{"formula": "C2H8Br3CuNO", "sg": "P-1", "xc": "r2SCAN+rVV10", "ω_max [cm⁻¹]": 3533, "maximum ω_LO(Γ) [cm⁻¹]": 3533, "phonon band center [cm⁻¹]": 1066, "Debye temperature Θ_D based on the mean phonon frequency ⟨ω⟩ [K]": 2045, "maximum phonon gap width Δω_max [cm⁻¹]": 1332, "zero-point vibrational energy [meV atom⁻¹]": 198.3}
{"formula": "orthorhombic Cs2VF6", "sg": "Cmcm", "xc": "r2SCAN+U", "ω_max [cm⁻¹]": 695, "maximum ω_LO(Γ) [cm⁻¹]": 695, "phonon band center [cm⁻¹]": 231, "Debye temperature Θ_D based on the mean phonon frequency ⟨ω⟩ [K]": 444, "maximum phonon gap width Δω_max [cm⁻¹]": 131, "zero-point vibrational energy [meV atom⁻¹]": 43.0}